Calculated properties

* surface reaction CHCHC* → CHC* + CH* over Al-terminated D0_23-ZrAl3(110): rev-vdW-DF2 C-C distance in the transition state (breaking bond) 2.09 Å, magnitude of the transition state's imaginary frequency (rigid slab) 367 cm-1, net Bader charge on the adsorbate in the transition state -3.20 e, zero-point correction to the forward barrier -0.10 eV
* C2H4_ads → 2 CH2_ads on HfSi(210) (Si termination, b < c < a): rev-vdW-DF2 C-C distance in the transition state (breaking bond) 2.20 Å, magnitude of the transition state's imaginary frequency (rigid slab) 466 cm-1, net Bader charge on the adsorbate in the transition state -1.35 e, zero-point correction to the forward barrier -0.15 eV